Crystal; Symmetry; Case; Functional; Remark; Result
B2 MnPd; Pm-3m, cubic; biaxially strained by +1.5% in the (001) plane; WC; -; electronic DOS in a window of about ±0.4 eV centered on the Fermi energy 0.560 states/eV per atom
AgCuSn; I4/mmm, tetragonal; under uniaxial strain of +1% in the [110] direction; DFT (r2SCAN); -; average Poisson strain -0.303 %
KAg2BN2; I4/mmm; -; DFT (LDA); -; bulk modulus B 95 GPa
WMoSe4; Pmma, orthorhombic; biaxially strained by +3% in the (100) plane; MACE-MPA-0+D3(BJ) (machine-learned potential); -; "elastic strain energy 25.36 meV/atom; mean in-plane normal stress in the tension-positive convention 6.284 GPa"
BeTe2; Pa-3, cubic; -; PET-OMat-S+D3(BJ) (machine-learned potential); -; "longitudinal acoustic velocity (polycrystalline average) 3.980 km s⁻¹; S-wave velocity of the polycrystalline material 2.274 km s⁻¹; elastic Debye temperature θD 268.1 K"
In2SSe2; P-3m1, trigonal; -; r2SCAN+D3(BJ); -; volume per atom 24.8 Å3/atom
NiMn; R-3m, rhombohedral; -; PET-OMat-S (machine-learned potential); -; E_f 0.06 eV per atom
Hf3NbS8; P2/m, monoclinic; under uniaxial strain of +1.5% in the [010] direction; DFT (LDA); doubtful; electronic DOS in a window of about ±0.4 eV centered on the Fermi energy 0.263 states/eV per atom
PtNiAl2; P4/mmm, tetragonal; shear strain of +2.25% between the [010] and [001] directions; DFT-PBEsol; without LO-TO splitting; highest optical phonon frequency at Γ 386 cm^-1
tetragonal SrNbO3; -; external pressure of 2.5 GPa; DFT (r2SCAN); -; "cell length a 5.663 Å; lattice constant c 8.070 Å; density 5.864 g/cm^3; average nearest-neighbor distance ⟨dNN⟩ 2.149 Å; average distance from the Nb site to its 6 nearest neighbors 2.017 Å"
Ga6TeSe2S3; -; 2D form; DFT-PBEsol; doubtful; E_vac − E_VBM 6.04 eV
SnCdSe2; R3m, rhombohedral; -; DFT (r2SCAN); -; volume per atom 29.5 Å3/atom
Al2InGaO6; R3, rhombohedral; -; SevenNet-l3i5 (machine-learned potential); -; E_f -2.30 eV per atom
HfTiB4; P6/mmm, hexagonal; under uniaxial strain of +2.4% in the [0001] direction; DFT-PBEsol; without LO-TO splitting; highest optical phonon frequency at Γ 881 cm^-1
sodium chromium oxide (NaCrO2); C2/m, monoclinic; external pressure of 12 GPa; DFT-PBEsol; -; "maximum first-shell O–neighbour separation r_max 1.973 Å; volumetric strain -7.485 %"
TiSiC2; P6_3mc, hexagonal; -; DFT-PBE; doubtful; static dielectric constant κ 19.3